- Mg<sub>14</sub>Rh<sub>6</sub>IrCu<sub>21</sub> (space group P1, No. 1), (111) surface: r²SCAN (remark: on the IrCu20 side of (111), next to Ir) DFT-r2SCAN reaction barrier for CH<sub>4</sub> dissociation from the adsorbed molecular precursor 0.56 eV, DFT-r2SCAN reaction barrier for CH<sub>4</sub> dissociation starting from the free molecule and clean surface 0.48 eV, transition-state (TS) energy for CH<sub>4</sub> splitting at the r2SCAN level 0.48 eV
- Mg<sub>4</sub>Rh<sub>7</sub>As<sub>6</sub> (space group Im-3m, No. 229), (111) surface: r²SCAN (remark: on the Rh side of (111), next to Rh) DFT-r2SCAN reaction barrier for CH<sub>4</sub> dissociation from the adsorbed molecular precursor 1.08 eV, DFT-r2SCAN reaction barrier for CH<sub>4</sub> dissociation starting from the free molecule and clean surface 0.97 eV, dissociative chemisorption energy of CH<sub>4</sub> with fragments on neighbouring sites at the r²SCAN level 0.32 eV, transition-state (TS) energy for CH<sub>4</sub> splitting at the r2SCAN level 0.97 eV